Computed values

tantalum at the coincidence interface joining Ru(0001) to a graphene bilayer, one solute atom in 0.82 nm², cells matched 13:16 at the surfaces, in-plane twist 13.9°, graphene strains -1% and -1% by r2SCAN+rVV10 (remark: not checked against measurements; an idealized interface, with no sites tried inside the graphene) => free-surface segregation energy from a substitutional site in bulk Ru (negative if bound) (solute on the graphene fracture surface) 7.33 eV